Task: estimate the ωB97M-V//ωB97X-D3(BJ) result for the gas-phase dissociation TaF4(OiPr)⁻ → TaF3(OiPr)⁻ + F (remark: not checked against measurements).
Answer: D(0 K) 5.39 eV

Q: What does ωB97M-V//ωB97X-D3(BJ) give for the reaction In(SiH₃)₂⁺(g) → In(SiH₃)(g) + SiH₃⁺(g) (remark: not checked against measurements)?
A: The D(0 K) is 3.26 eV.

Q: What does ωB97M-V//ωB97X-D3(BJ) give for the gas-phase dissociation GeMe(OMe)2⁺ → Ge(OMe)2⁺ (rearranged) + CH3 (remark: not checked against measurements)?
A: The D(0 K) is 3.22 eV.

Q: What does ωB97M-V//ωB97X-D3(BJ) give for anion dissociation (RhBr(CO)₂⁻ → Rh(CO)₂⁻ + Br, gas phase) (remark: not checked against measurements)?
A: The D(0 K) is 3.53 eV.

Q: What does ωB97M-V//ωB97X-D3(BJ) give for gas-phase fragmentation of the Ru(CO)(N₂)⁻ anion to Ru(CO)⁻ and neutral N₂ (remark: not checked against measurements; unsure, as CCSD(T) disagrees)?
A: The D(0 K) is 0.90 eV.

Task: estimate the ωB97M-V//ωB97X-D3(BJ) result for anion dissociation (Ta(CF₃)Cl₄⁻ → Ta(CF₃)Cl₃⁻ + Cl, gas phase) (remark: not checked against measurements).
Answer: D(0 K) 4.21 eV

Task: estimate the ωB97M-V//ωB97X-D3(BJ) result for the fragmentation pathway [SiFClI₂]⁺ → SiClI₂ + [F]⁺ (gas phase) (remark: not checked against measurements).
Answer: D(0 K) 14.14 eV

Task: estimate the ωB97M-V//ωB97X-D3(BJ) result for the gas-phase dissociation Ru(EtCp)Et(CO)⁺ → RuEt(CO)⁺ (rearranged) + EtCp (remark: not checked against measurements; a ground state's spin is unsure).
Answer: D(0 K) 4.15 eV